Calculated properties

1. Si [Fd-3m], Ga substituting for Si at the 90° Shockley partial, Burgers vector 1/6⟨112⟩, line along ⟨110⟩, glide plane (111), core structure: glide set, with the single-period reconstruction, one defect per 15.4 Å of line: HSE06 on r2SCAN geometries (remark: the same calculation in r2SCAN missed its lab check) segregation energy to the dislocation for charge state -1, sign chosen so that positive means attraction 0.39 eV